DFT results

With hybrid DFT (HSE06), we obtain for Cr3Au5 in Cmmm, orthorhombic (remark: not the ground state) a calculated VBM–CBM gap of 0.00 eV.
With DFT (LDA), we obtain for NaScTe2 in P6_3/mmc, hexagonal a formation energy per atom of -1.22 eV per atom.
Calculations on YGe2 in I4/mmm with hybrid DFT (HSE06) yield a N(E) within ~0.2 eV of E_F of 0.429 states/eV per atom and a Fermi-surface average of v_F of 7.531 10⁵ m/s.
With vdW-DF2, we obtain for CaFeCoSiGe in P4mm, tetragonal a calculated VBM–CBM gap of 0.00 eV.
Calculations on TiW3S4Se4 in P3m1, trigonal with GFN1-xTB (tight binding) yield an elastic stiffness coefficient c44 of 7.17 GPa and a Poisson's ratio (Voigt–Reuss–Hill average) of 0.287.
With MACE-MPA-0 (machine-learned potential), we obtain for Ti5MoCu2 in I4/mmm, tetragonal a G_H of 37.16 GPa, a VRH Young's modulus of 100.1 GPa, an elastic stiffness coefficient c11 of 173.5 GPa, an elastic stiffness coefficient c12 of 68.36 GPa, an elastic stiffness coefficient c13 of 85.38 GPa and an elastic stiffness coefficient c33 of 152.9 GPa.
Calculations on La2PtLi in Pmc21 (on the lattice of La2PtPd) with DFT-PBEsol yield a N(E) within ~0.2 eV of E_F of 0.975 states/eV per atom.
Calculations on Hf2FePtSb2 in I-42d, tetragonal ((001) biaxial strain, ε = +2.4%) with AK13 (remark: doubtful) yield an electron effective mass of 3.65 m_e.